DFT results

gallium(III) antimonide-I, substitutional Na impurity at the Ga site, 1 out of 16
functional: PBEsol
remark: doubtful: the moment doesn't fit the electron count, so bands are partly filled on this k-mesh
net spin moment of the cell: 0.889 μB
largest spin moment on one atom: 0.063 μB

In<sub>3</sub>Al<sub>2</sub>AsSb<sub>4</sub> (space group I-4m2, no. 119)
functional: r2SCAN+D3(BJ)-ATM
volume: 30.9 Å³ per atom